{"compound": "RhCl(PF3)* → RhCl* + PF3* on Rh(111) precovered with 4.0 I atoms/nm²", "system": "1.01 nm² cell", "method": "rev-vdW-DF2", "remark": "the barrier may be too high, as the path starts above the reactants' lowest state", "Rh-P distance in the transition state (breaking bond) [Å]": 2.93, "magnitude of the transition state's imaginary frequency (rigid slab) [cm-1]": 61, "net Bader charge on the adsorbate in the transition state [e]": -0.35, "zero-point correction to the forward barrier [eV]": -0.01}
{"compound": "an O vacancy in amorphous In-Ga-Zn oxide (In:Ga:Zn = 1:1:4)", "system": "mean over sites, Fermi level at the conduction band minimum, against ½O2", "method": "r²SCAN", "remark": "a learned potential made the glass; not checked against measurements", "formation energy (charge +2) [eV]": 3.21}
{"compound": "gaseous MoOCl3", "method": "PBE0-D3(BJ)", "dipole moment [D]": 0.84, "HOMO energy [eV]": -7.22, "calculated HOMO-LUMO gap [eV]": 2.99, "zero-point energy [kJ/mol]": 18.0, "standard entropy at 298 K [J/(mol K)]": 374, "harmonic wavenumber of the strongest infrared band [cm-1]": 435}
{"compound": "180° polarization domain wall on (10-10) in wurtzite-structure Al0.750Ga0.250N", "system": "the zigzag inversion boundary IDB*, one random arrangement of 216 sites", "method": "LDA on r2SCAN+rVV10 geometries", "remark": "not checked against measurements", "wall energy [mJ/m²]": 289, "mean barrier for the wall to move one step, held flat [mJ/m²]": 547}
{"compound": "isolated Cu adatom on Co(0001) with 25% Pt in the top layer", "method": "r2SCAN+rVV10", "remark": "this method missed its lab check on metal adatoms; the added element's arrangement is assumed", "adsorption energy from the free atom (negative if bound) [eV]": -3.309}
{"compound": "Mg + Al system (two neutral atoms in free space)", "system": "lowest electronic state found, relative to the separate atoms", "method": "scalar-relativistic CCSD(T)", "remark": "not checked against measurements", "interaction energy (1.4 Å apart) [eV]": 12.69, "interaction energy (1.5 Å apart) [eV]": 9.678, "interaction energy (1.6 Å apart) [eV]": 7.343, "interaction energy (1.8 Å apart) [eV]": 4.139, "interaction energy (2 Å apart) [eV]": 2.058, "interaction energy (2.2 Å apart) [eV]": 0.767}
{"compound": "bare (0001) face of ruthenium", "system": "reaction [C2H5O]* + HfI4 → I* + [C2H5O]HfI3 at a full inhibitor layer of ethanol (bound by EtOH → C2H5O* + ½ H2; 5.7 per nm²), 1.57 nm² cell, gas at 10 Pa", "method": "transition-state theory on r2SCAN+rVV10", "remark": "not checked against measurements; a lower path may exist; from a constrained structure, not a true saddle; the top may be a constrained point on the way into the layer; with estimated vibrations", "log10 of the prefactor of the reaction from the adsorbed state in s⁻¹ (250 °C)": 13.0, "log10 of the rate constant of the reaction from the adsorbed state in s⁻¹ (250 °C)": 2.9}
{"compound": "reaction CO* → C* + O* on N-terminated ε-TaN(10-11)", "method": "RPBE//rev-vdW-DF2", "remark": "not checked against measurements", "reaction energy (each species adsorbed separately) [eV]": -1.41}
{"compound": "the gas-phase reaction Zn(iPr)2 + NH3 → Zn(iPr)(NH2) + C3H8", "method": "PBE0-D3(BJ)", "magnitude of the transition state's imaginary frequency [cm-1]": 1525, "N-H distance in the transition state (breaking bond) [Å]": 1.299, "Zn-C distance in the transition state (breaking bond) [Å]": 2.295, "C-H distance in the transition state (forming bond) [Å]": 1.470, "Zn-N distance in the transition state (forming bond) [Å]": 2.003}
{"compound": "bare (110) face of molybdenum", "system": "full inhibitor layer of benzotriazole (bound by benzotriazole → C6H5N3*), 1.54 nm² cell, 2.0 molecules per nm²", "method": "optB88-vdW//r2SCAN+rVV10", "remark": "r2SCAN+rVV10 missed its lab check on layers' densities and losses; sensitive to the site", "mean reaction energy per molecule [eV]": -5.38, "reaction energy of putting back the most weakly held molecule [eV]": -5.20}
{"compound": "one Au atom on free-standing graphene with a four-atom hole (one C and its three neighbours) whose 6 rim atoms each carry one H", "system": "where it lands, in a periodic sheet of 74 atoms", "method": "r2SCAN+rVV10", "work function (on the atom's side) [eV]": 4.34}
{"compound": "gaseous YI3", "system": "name: yttrium triiodide", "method": "ωB97M-V//ωB97X-D3(BJ)", "change in the cation's energy on relaxing from the neutral's geometry [eV]": -0.70, "change in the anion's energy on relaxing from the neutral's geometry [eV]": -0.22}